Sr₂NiPdAl₄ (space group Amm2, #38)
functional: DFT (r2SCAN)
K0: 58 GPa

CdInVF₆ (space group C2, #5)
functional: r²SCAN+U
conduction-band effective mass at 17° from [101]: 10 m₀
conduction-band effective mass along b: 30 m₀
conduction-band effective mass at 18° from [101̄]: 31 m₀

CaCu₆Ga₄ (space group P6̄m2, #187)
functional: DFT (r2SCAN)
real part of the dielectric function at 633 nm: -14
ε2 at 633 nm: 14

CuFeBr₄ (space group C222₁, #20)
functional: r²SCAN+U+rVV10
me*[100]: 4.4 m₀
conduction-band effective mass along b: 6.6 m₀
electron effective mass along c: 37 m₀